crystal  symmetry  theory  adsorption energy of whole H2O by a learned potential, which relaxed the structures [eV]
Al4Hg(001) surface  P21/m, monoclinic  PET-MAD  -0.20